PBEsol gives AlGaIn2As3P in Cm a V/N of 25 Å3/atom.